When Co replacing Al in cubic InAl3P4 (P-43m, No. 215) (alloy with ordered site occupancies) is calculated with HSE06 (remark: this method missed its lab check), the highest stable charge is 1 e and the lowest stable charge is -1 e.